Simulation summary

GW (G0W0@PBE) run on cubic zirconium nitride fluoride (ZrNF) [F-43m] finished: calculated E_gap = 4.44 eV
GGA-PBE run on rhombohedral PZT 50/50 (Pb2ZrTiO6) [R3m] finished: calculated E_gap = 2.67 eV
GGA-PBEsol run on trigonal Al2 N1 P1 [P3m1], +2.4% uniaxial strain along [1-100] finished: calculated E_gap = 0.00 eV
r²SCAN run on willemite-II silicon nitride [I-43d], -0.5% biaxial strain in the (001) plane finished: calculated E_gap = 4.72 eV [expt.: unstrained Si3N4 (c (cubic), Fd-3m): band gap = 4.8 eV]